r2SCAN+rVV10 run on triclinic C14H28Eu2N4O24 [P-1] finished: electron occupation of the 4f subshell per europium atom = 6.1, barycentre of the filled part of the Eu 4f band referenced to the valence band edge Ev = -0.82 eV, electron occupation of the 2p subshell per carbon atom = 2.2, barycentre of the filled part of the C 2p band referenced to the valence band edge Ev = -5.43 eV, electron occupation of the 2p subshell per oxygen atom = 4.8, barycentre of the filled part of the O 2p band referenced to the valence band edge Ev = -3.08 eV
r2SCAN+rVV10 run on trigonal C2 F3 Sc4 [P-3m1] finished: plasma frequency ωp = 2.94 eV, vF,rms = 3.86 ×10⁵ m/s, ρλ = 22.6 ×10⁻¹⁶ Ω m², lowest Drude plasma frequency = 0.38 eV, plasma frequency along the direction where it is highest = 3.60 eV, resistivity scaling figure of merit ρλ for the best axis = 15.2 ×10⁻¹⁶ Ω m²
r2SCAN+rVV10 run on tetragonal Cl4 F1 Np1 [I4/m] finished: calculated band gap = 1.23 eV
r2SCAN+U run on monoclinic KCd2MoF8 (potassium cadmium molybdenum fluoride) [P2/m] finished: calculated band gap = 2.70 eV